{"compound": "Hf₃As₂S₃", "space_group": "P-62m, hexagonal", "method": "r2SCAN+SOC", "near-Fermi-level density of states (DOS, window half-width ≈ 0.4 eV) [states/eV per atom]": 0.127}